First-principles data

r²SCAN run on cubic InP [F-43m], substitutional Mn on the In site at the In core of the undissociated 60° dislocation, Burgers vector 1/2⟨110⟩, line along ⟨110⟩, glide plane (111), core structure: glide set, with a 5/7 ring and a single period, one defect per 16.7 Å of line (remark: not checked against measurements) finished: transition level above the bulk valence band (0/-1, in the bulk) = 0.17 eV
r²SCAN run on cubic CSi [F-43m], F_i at the C-terminated core of the 90° Shockley partial, Burgers vector 1/6⟨112⟩, line along ⟨110⟩, glide plane (111), core structure: glide set, with the double-period reconstruction, one defect per 12.3 Å of line (remark: not checked against measurements) finished: transition level above the bulk valence band (+1/0, at the core) = 0.66 eV, transition level above the bulk valence band (0/-1, at the core) = 1.55 eV, transition level above the bulk valence band (+1/-1, in the bulk) = 0.71 eV
HSE06 on r²SCAN geometries run on cubic C [Fd-3m], V_C at the core of an interstitial Frank partial dislocation, Burgers vector 1/3⟨111⟩, line along ⟨110⟩, fault plane (111), core structure: 5/7 ring, with every atom fourfold, one defect per 10.1 Å of line (remark: not checked against measurements) finished: transition level above the bulk valence band (-1/-2, in the bulk) = 4.81 eV
r²SCAN run on cubic GaP [F-43m], P-site O at the 30° Ga-core Shockley partial, Burgers vector 1/6⟨112⟩, line along ⟨110⟩, glide plane (111), core structure: glide set, with its core atoms paired along the line, one defect per 15.4 Å of line (remark: not checked against measurements; includes the potential of a charged line, which depends on the cell) finished: transition level above the bulk valence band (+1/-1, at the core) = 1.16 eV